DFT results

Crystal	Symmetry	lab value	Theory	E$_{form}$ [eV per atom]
ScMn2SiC	Cmcm	-	DFT-r2SCAN	-0.5
YMoN$_{2}$	Pnma	-	DFT-r2SCAN	-1.3
LiSbS	P4/nmm	-	r2SCAN+rVV10	-0.8
GaAl$_{4}$Sb$_{5}$	R3m	-	r2SCAN+rVV10	-0.2
SrGe$_{2}$	Pnma	-	r2SCAN+rVV10	-0.6
Ho4BS3	Cmmm	-	DFT-r2SCAN	-1.9
Nb2Se	C2/m	-	DFT-PBEsol	-0.6
V$_{6}$PdGe	Pm$\bar{3}$	-	DFT-r2SCAN	-0.2
InNb$_{3}$O$_{9}$	P2$_{1}$/c	-	r2SCAN+rVV10	-2.7
Bi4SeS2	R-3m	-	r2SCAN+rVV10	-0.3
CaMg$_{3}$(CO$_{3}$)$_{4}$	R32	formation enthalpy -4529.6 kJ/mol (huntite, 298.15 K)	DFT-r2SCAN	-2.3
Rb$_{2}$VF$_{5}$	P4/mmm	-	DFT-r2SCAN	-3.2
Sb2AsS2	C2/m	-	optB86b-vdW	-0.2
Cu$_{4}$MnSe$_{4}$	P$\bar{4}$3m	-	DFT-r2SCAN	-0.3
Cd2ZnTe3	Cc	-	r2SCAN+rVV10	-0.5
MgSb$_{2}$Se$_{4}$	R$\bar{3}$m	-	r2SCAN+rVV10	-0.6